{"formula": "initially bare GaN(10-10) surface at HBr coverage of 4.1 nm⁻²", "case": "0.99 nm^2 surface supercell", "xc": "r2SCAN+rVV10", "pre-modification mean Bader charge of surface Ga that becomes bonded to 1 added Br [e]": 1.55, "post-modification mean Bader charge of surface Ga bound to 1 added Br [e]": 1.62, "starting mean length of the surviving Ga–N back bonds at surface Ga to which 1 added Br will be bonded [Å]": 1.867, "dbb(Ga–N), mean over intact back bonds, after modification, surface Ga bonded to 1 added Br [Å]": 1.941}